O vacancy near the amorphous HfO2/amorphous InGa3Zn2O8 interface, z = 1.0 Å into amorphous HfO2, with z = 0 at interface 1 / r²SCAN (remark: one site in one model; shallow levels aren't counted; includes a wider rearrangement of the stack; a lower structure may be missing) / stable charge state across the a-InGa3Zn2O8 band gap 2 e
Al2SiO5 on GaN(0001), Ga atom (bonded to 1 O at 1.90 Å and 3 N at 1.92 to 1.95 Å; 0.9 Å into the GaN from the interface at the Ga face (0001) of GaN) in a stack / HSE (remark: one small model of the interface) / ground-state IAO charge of Ga 0.93 e
hydroxylated rutile SnO2 (110) surface with terminal and bridging OH densities of 4.7 and 4.7 nm⁻² respectively, reaction OH* + MeSO3H → O3SMe* + H2O (surface group's replacement), slab model with a 1.29 nm² lateral cell / transition-state theory on rev-vdW-DF2//r2SCAN+rVV10 (remark: not checked against measurements; sensitive to the slab's thickness) / base-10 logarithm of the per-site rate (s⁻¹, per free site) of barrier crossing from the gas at 1 Torr and 100 °C 2.0 / base-10 logarithm of the per-site rate (s⁻¹, per free site) of barrier crossing from the gas at 1 Torr and 200 °C 1.5 / base-10 logarithm of the per-site rate (s⁻¹, per free site) of barrier crossing from the gas at 1 Torr and 300 °C 1.2 / base-10 logarithm of the per-site rate (s⁻¹, per free site) of barrier crossing from the gas at 1 Torr and 400 °C 1.0 / log10 of the rate coefficient in s⁻¹ for the barrier crossing out of an intermediate at 100 °C 4.2 / log10 of the rate coefficient in s⁻¹ for the barrier crossing out of an intermediate at 200 °C 6.0
amorphous In-Ga-Zn oxide (In:Ga:Zn = 4:1:1), O atom (bonded to 2 In and 2 Zn at 1.96 to 2.31 Å), defect-free, quenched sample 4 / LAK on r2SCAN geometries (remark: such values missed their lab check; a learned potential made the glass) / ¹⁷O quadrupolar coupling constant C_Q 1.07 MHz
gas-phase EI fragmentation pathway Mo(O)HCl + e⁻ → MoOCl + H⁺ + 2e⁻ / ωB97M-V//ωB97X-D3(BJ) (remark: not checked against measurements) / Eth (thermochemical, 0 K) 16.39 eV
Mo native oxide, modeled as a-MoO3 with 4.1 OH/nm², bis(2,4-dimethylpentadienyl)ruthenium adsorbed, 1.46 nm² of surface per supercell / transition-state theory on HSE06-D3(BJ)//r2SCAN+rVV10 (remark: not checked against measurements; a structure isn't fully relaxed; includes a surface proton's move; its electronic state is in doubt; one patch of a glass that a learned potential made; with estimated vibrations) / Arrhenius activation energy of molecular desorption at 250 °C 1.26 eV / base-10 logarithm of the rate constant for desorption of the intact molecule in s⁻¹ at 150 °C 6.6 / base-10 logarithm of the rate constant for desorption of the intact molecule in s⁻¹ at 250 °C 9.5 / base-10 logarithm of the rate constant for desorption of the intact molecule in s⁻¹ at 350 °C 11.5 / base-10 logarithm of the rate constant for desorption of the intact molecule in s⁻¹ at 450 °C 12.8
the reaction SiH2* → SiH* + H* on Mo(321) / rev-vdW-DF2 (remark: the saddle is mainly another motion than the bond's breaking) / r(Si···H) of the scissile bond in the transition structure 1.54 Å / magnitude of the imaginary frequency at the transition state in the rigid-slab approximation 312 cm⁻¹ / total net Bader charge of the adsorbed species in the TS geometry -0.53 e / ΔZPE‡ (forward) -0.04 eV
interstitial O at the coincidence interface of Si-terminated CoSi2(111) with N-terminated wurtzite AlN(000-1), one solute atom per 1.10 nm², matched at 9:13 surface cells, rotated by 13.9°, AlN strained by 0.7% and 0.7% / RPBE (remark: not checked against measurements; an idealized interface, with no sites tried inside the AlN; a lower, rearranged form isn't counted) / segregation energy at the most stable site, relative to an interstitial site in bulk CoSi2 (negative = favourable) -1.96 eV
AlN(0001), with NH2 on three in four of the top Al atoms and NH3 on the rest, C atom (bonded to 3 H and C; one of 2 alike) of intact adsorbed AlMe2(OiPr), coverage 1.00 per nm² / HSE06 ΔSCF on r2SCAN+rVV10 geometries (remark: not checked against measurements; the slab has an unscreened polarization field) / C 1s binding energy minus that of C bonded to 3 H and one C in gaseous AlMe2(OiPr) -1.47 eV
(110) surface of silicon with every outermost atom terminated by a single hydrogen atom, etch step F2(g) → F (on the site's neighbour H) + F (on the site's own Si), with the surface's Si-H parted, which frees HF (the first reaction of F2 near the Si-Si back bond of (*Si)(*SiH)2SiH), simulation box with 1.25 nm² in-plane area / r2SCAN+rVV10 / change in outward dipole moment per cell from the initial surface to the adsorbed products -0.35 e Å
gaseous Mo(CO)(NO)⁺, triplet, cation of: carbonyl(nitrosyl)molybdenum / B2GP-PLYP-D3(BJ)//ωB97X-D3(BJ) (remark: the singlet is spin-contaminated, so the true gap may differ much) / electronic energy difference (singlet minus triplet) 0.08 eV
OH-terminated amorphous Al2O3 (7.2 OH nm⁻²), reaction O-[C3H9Si]* + GaMe3 → O-GaMe2* + [C3H9Si]Me (GaMe3 = trimethylgallium) at a full inhibitor layer of (dimethylamino)trimethylsilane (bound by SiMe3(NMe2) + H* → SiC3H9* + C2H7N; 2.7 per nm²), less one molecule per cell,, cell footprint 1.11 nm², gas pressure set to 10 Pa / transition-state theory on ωB97M-V//r2SCAN+rVV10 (remark: not checked against measurements; an unconfirmed saddle; one patch of a glass that a learned potential made; the slab has a lower form; with estimated vibrations) / log10 of the rate constant from the adsorbed state in s⁻¹ at 250 °C -9.5
polar orthorhombic (Pca21) Hf0.5Zr0.5O2 with Al on 12.5% of the cation sites and F on 6.25% of the anion sites, stress-free, one quasi-random Hf14Zr14Al4O60F4 cell / HSE (remark: not checked against measurements; a more distorted form of the stress-free polar phase is lower) / a 5.296 Å / b 4.993 Å / unit-cell parameter c 5.068 Å
β-Si3N4(0001) surface with 6.0 NH2/nm² and 6.0 NH/nm², reaction N-H* + SiH3(NSi2H6) → N-SiH2(NSi2H6)* + H2 (first ligand exchange), slab model with a 1.50 nm² lateral cell / transition-state theory on r2SCAN+rVV10 (remark: this method missed its lab check on barriers) / log10 k (s⁻¹) for barrier crossing from the adsorbed state, 300 °C 1.7 / log10 k (s⁻¹) for barrier crossing from the adsorbed state, 400 °C 3.0
Ru (0001), bare, reaction Hf(OtBu)4 → C16H35HfO4* + H* (by C-H scission; Hf(OtBu)4 = tetrakis(tert-butoxo)hafnium) at a full inhibitor layer of butanal (bound by butanal → C4H7O* + ½ H2; 3.8 per nm²), 1.57 nm² of surface per supercell / r2SCAN+rVV10 (remark: the inhibitors move aside, over an unknown barrier) / d(C–H) of the reacting pair at the TS 1.84 Å / d(H–Ru) of the reacting pair at the TS 1.74 Å / d(C–Ru) of the reacting pair at the TS 2.30 Å
solid Ga(hfac)(Me)2, disordered molecular solid treated as ordered, I41/a symmetry, primitive cell of 8 formula units, packing assumed from the corresponding indium compound / r2SCAN-D4//rev-vdW-DF2 (remark: the same calculation in rev-vdW-DF2 missed its lab check on differences between like compounds) / magnitude of the static lattice energy (vibrations neglected) 70.2 kJ mol⁻¹ / subl. enthalpy (298 K, ΔE_static − 2RT approximation) 65.3 kJ mol⁻¹ / D4 dispersion contribution to the static sublimation energy 43.8 kJ mol⁻¹